rhombohedral Ca₃LaAl₈ (R3m), neutral vacancy on the Ca sublattice (V(Ca)) (next to 12 Al, 1 Ca and 3 La), 48-atom cell, from the pure elements by vdW-DF-cx (remark: doubtful: it includes the strain energy of another functional's geometry) → defect formation energy 2.16 eV
monoclinic Au₄Ag₇Sb (C2/m), neutral vacancy on the Ag sublattice (V(Ag)) (site 3 of 4), 36-atom cell, from the pure elements by r²SCAN → defect formation energy 0.24 eV
tetragonal MnBi₂Se₄ (I4₁/amd), neutral H interstitial (Hᵢ), 28-atom cell, from the pure elements by r²SCAN (remark: doubtful: it includes the strain energy of another functional's geometry) → defect formation energy 1.07 eV
trigonal Ta₂NbMoCo₈ (P3m1), neutral vacancy on the Ta sublattice (V(Ta)) (next to 12 Co, 1 Mo and 3 Nb), 36-atom cell, from the pure elements by r²SCAN (remark: doubtful: it includes the strain energy of another functional's geometry) → defect formation energy 2.15 eV
triclinic BaAs₂Te₂Se₆ (P1̄), neutral vacancy on the Se sublattice (V(Se)) (next to 2 As), 33-atom cell, from the pure elements by GGA-PBEsol → defect formation energy 1.14 eV
Ti3Pt2NiSi3 (Imm2), neutral Si vacancy (next to 2 Ni, 2 Pt and 6 Ti), 36-atom cell, from the pure elements by GGA-PBEsol → defect formation energy 4.68 eV
cubic Ti₆Ir₇Al₁₆ (Fm3̄m), neutral vacancy on the Ir sublattice (V(Ir)) (site 2 of 2), 29-atom cell, from the pure elements by GGA-PBEsol → defect formation energy 3.38 eV
hexagonal SrAuBi (P6₃mc), neutral vacancy on the Bi sublattice (V(Bi)), 24-atom cell, from the pure elements by MACE-MPA-0 (machine-learned potential) → defect formation energy 1.60 eV